Calculated properties

tetragonal ordered Mg2.5Zn0.5Ga2 (P4/mmm) by r²SCAN → ⟨q_Bader⟩(Mg) 1.54 e, ⟨q_Bader⟩(Zn) -1.57 e, ⟨q_Bader⟩(Ga) -1.54 e
monoclinic Y3Mg2Zn2 (C2/m) by r²SCAN → electron occupation of the 4d subshell per yttrium atom 2.6, occupied Y 4d band center relative to the Fermi level -1.27 eV, electron occupation of the 3d subshell per zinc atom 9.9, occupied Zn 3d band center relative to the Fermi level -7.13 eV
rhombohedral K2Pt(IO3)6 (R-3) by r²SCAN → electron band mass 19.00 m₀
NpSb2 (Cmce), 121Sb Mössbauer spectrum by r2SCAN+rVV10 → average Mössbauer isomer shift (IS) referenced to InSb -0.32 mm/s
Hf5Co2Ir (I4/mcm) by r²SCAN → absorptive part of the interband relative permittivity at 0.5 eV 80, absorptive part of the interband relative permittivity at 0.75 eV 50, absorptive part of the interband relative permittivity at 1 eV 43, absorptive part of the interband relative permittivity at 1.25 eV 37, absorptive part of the interband relative permittivity at 1.5 eV 31, absorptive part of the interband relative permittivity at 2 eV 22
monoclinic La4Ru2Zn3 (C2/m) by r²SCAN → electron occupation of the 3d subshell per zinc atom 9.9, occupied Zn 3d band center relative to the Fermi level -7.18 eV
tetragonal SrRh2SiP (I4mm) by r²SCAN → ⟨q_Bader⟩(Sr) 1.39 e, ⟨q_Bader⟩(Rh) -0.62 e, ⟨q_Bader⟩(Si) 0.44 e, ⟨q_Bader⟩(P) -0.59 e
tetragonal Ta5W4Cr (P4/mmm) by r²SCAN → formation energy from the elements -0.05 eV/atom
tetragonal VW6Mo (P4/mmm) by r²SCAN → electron occupation of the 3d subshell per vanadium atom 3.9, occupied V 3d band center relative to the Fermi level -1.98 eV, electron occupation of the 5d subshell per tungsten atom 4.9, occupied W 5d band center relative to the Fermi level -2.97 eV, electron occupation of the 4d subshell per molybdenum atom 5.2, occupied Mo 4d band center relative to the Fermi level -3.05 eV
orthorhombic Cu2AgAl (Pmmn) by r²SCAN → spectral reflectance R(λ) at 450 nm 30 %, spectral reflectance R(λ) at 550 nm 74 %, spectral reflectance R(λ) at 633 nm 86 %, spectral reflectance R(λ) at 650 nm 87 %
trigonal CaLaPt2As2 (P-3m1) by r²SCAN → reflectance dip wavelength 460 nm, reflectivity at the dip 31 %
orthorhombic La2AgGaSe5 (Cmc21) by r2SCAN+rVV10 → effective electron mass in the a direction 0.17 m₀, effective electron mass in the c direction 1.0 m₀, electron effective mass along b 2.4 m₀
monoclinic Cs3ErF6 (C2/m) by r²SCAN → energy offset between the first and second valence bands 0.02 eV
monoclinic Sr6Bi2AsSe (P21/c) by r2SCAN+rVV10 → electron occupation of the 4p subshell per arsenic atom 5.0, occupied As 4p band center relative to the Fermi level -2.29 eV, electron occupation of the 4p subshell per selenium atom 5.4, occupied Se 4p band center relative to the Fermi level -4.10 eV
hexagonal InAlO3 (P63/mmc) by r²SCAN → K/μ 2.10, longitudinal wave velocity 7.65 km/s, transverse sound velocity 4.13 km/s, mean sound speed 4.61 km/s, Debye temperature θ_D 619 K, amorphous limit of the lattice thermal conductivity 1.8 W/mK
monoclinic Ba4AgAuI2 (P2/m) by r2SCAN+rVV10 → unscreened plasma frequency 1.07 eV, Fermi-surface rms average of v_F 3.22 ×10⁵ m/s, λ × ρ_0 145 ×10⁻¹⁶ Ω m², smallest intraband plasma frequency 0.51 eV, max. plasma freq. 1.27 eV, resistivity × MFP along the best axis 105 ×10⁻¹⁶ Ω m²